First-principles data

According to DFT-r2SCAN, Ba2YOsO6 (Fm-3m) has an EFG V_zz (Ba) of 0.145 ×10²¹ V/m², an EFG asymmetry parameter η at the Ba site of 0.00, a Ba NQCC (absolute value) of 0.826 MHz, a highest Ba NQR frequency of 0.413 MHz, an EFG V_zz (Y) of -0.25 ×10²¹ V/m² and an EFG asymmetry parameter η at the Y site of 0.00.
At the DFT-r2SCAN level, Sn4RhCo (C2/c) shows an EFG V_zz (Co) of 6.01 ×10²¹ V/m², an EFG asymmetry parameter η at the Co site of 0.02, a Co NQCC (absolute value) of 61.0 MHz, a highest Co NQR frequency of 13.1 MHz, an EFG V_zz (Rh) of 1.67 ×10²¹ V/m² and an EFG asymmetry parameter η at the Rh site of 0.81.